Simulation summary

compound, space group, functional, result
CsK2Mg3F9, #63, r2SCAN+rVV10, V/N 13.6 Å³/atom
CaAl2ThO6, #51, r2SCAN meta-GGA, depth of the hole polaron level 1.25 eV; EST(h⁺) 0.39 eV
SrNi4O8(0001), #166, r2SCAN+U, γ_surf 0.82 J/m2
η-TiNi3, -, r2SCAN+rVV10, K0 221 GPa